First-principles data

- MgZnS2 [Pna21]: DD-RSH-CAM with spin-orbit coupling calculated DD-RSH-CAM minimum direct gap minus fundamental gap 0.00 eV
- ordered Mg0.4Zn0.6Se0.2S0.8 [Cmc21]: DD-RSH-CAM with spin-orbit coupling calculated DD-RSH-CAM minimum direct gap minus fundamental gap 0.00 eV
- Sr3Nb6O11 [P-3m1]: DD-RSH-CAM with spin-orbit coupling calculated DD-RSH-CAM minimum direct gap minus fundamental gap 0.39 eV
- Zr2(PO4)2(SeO4) [Pc]: DD-RSH-CAM with spin-orbit coupling calculated DD-RSH-CAM minimum direct gap minus fundamental gap 0.00 eV
- β-sodium gallate: DD-RSH-CAM with spin-orbit coupling calculated DD-RSH-CAM minimum direct gap minus fundamental gap 0.00 eV
- Ba5Bi2O2 [Ima2]: DD-RSH-CAM with spin-orbit coupling calculated DD-RSH-CAM minimum direct gap minus fundamental gap 0.06 eV
- Rb2TiTeO6 [R3]: DD-RSH-CAM with spin-orbit coupling calculated DD-RSH-CAM minimum direct gap minus fundamental gap 0.00 eV
- La3YSe6 [R-3]: DD-RSH-CAM with spin-orbit coupling calculated DD-RSH-CAM minimum direct gap minus fundamental gap 0.04 eV
- ordered Cd0.75Zn0.25Se [P-43m]: DD-RSH-CAM with spin-orbit coupling calculated DD-RSH-CAM minimum direct gap minus fundamental gap 0.00 eV
- Ga5P3Se3 [Cc]: DD-RSH-CAM with spin-orbit coupling calculated DD-RSH-CAM minimum direct gap minus fundamental gap 0.00 eV
- ordered CuGa0.5Al0.5O2 [P-3m1]: DD-RSH-CAM with spin-orbit coupling calculated DD-RSH-CAM minimum direct gap minus fundamental gap 1.44 eV
- Sr-hardystonite (strontium zinc silicate): DD-RSH-CAM with spin-orbit coupling calculated DD-RSH-CAM minimum direct gap minus fundamental gap 0.42 eV
- Sc4Ge3O12 [P-1]: DD-RSH-CAM with spin-orbit coupling calculated DD-RSH-CAM minimum direct gap minus fundamental gap 0.04 eV
- BaTb2Te4 [Pnma]: DD-RSH-CAM (remark: 4f levels left out) calculated DD-RSH-CAM minimum direct gap minus fundamental gap 0.00 eV
- chrysoberyl (beryllium aluminate): DD-RSH-CAM calculated DD-RSH-CAM minimum direct gap minus fundamental gap 0.00 eV
- YAlTeO6 [P-31c]: DD-RSH-CAM with spin-orbit coupling calculated DD-RSH-CAM minimum direct gap minus fundamental gap 0.15 eV